First-principles data

Calculations on Y3VPt12 (space group P4/mmm) with r2SCAN meta-GGA yield a product of resistivity and electron mean free path along the least favourable axis of 29.5 ×10⁻¹⁶ Ω m² and a transport spin polarisation of -5 %.